Crystal  Space group  System  Functional  Remark  WF [eV]
intermetallic UOs₂  No. 194  (101̄0)-oriented surface, 14.0 Å thick film  BEEF-vdW  -  4.1
intermetallic MnFe₃Co  No. 44  (100)-oriented surface, 4.8 Å thick film  r2SCAN meta-GGA  doubtful: the cells may differ in a second way, such as a distortion that only some of them made, so their differences needn't come from the stated change  4.0
SrMg2In6  Immm  (100) surface, 4.4 Å film  GGA-PBEsol  -  3.5
Zr₃C₂O  No. 12  (010)-oriented surface, 14.7 Å thick film  BEEF-vdW  -  3.0
intermetallic Ta₅Pt  No. 12  (100)-oriented surface, 4.8 Å thick film  SG4  -  3.6
TaRu3  P63/mmc  (0001) surface, 6.5 Å film  GGA-PBEsol  -  4.7
hafnium niobium molybdenum carbide (Hf₂NbMoC₄)  No. 160  (112̄0)-oriented surface, 8.0 Å thick film  r2SCAN meta-GGA  -  3.7
hafnium chromium nitride (Hf₂CrN₃)  No. 71  (010)-oriented surface, 8.9 Å thick film  GGA-PBEsol  -  2.8